With RPBE, we obtain for GdNiAl2 (130) (Cmcm) an adsorption energy of N by RPBE of -1.28 eV. With RPBE, we obtain for the (201) surface of Tb2Pd2Pb (P4/mbm) an adsorption energy of N by RPBE of -0.20 eV.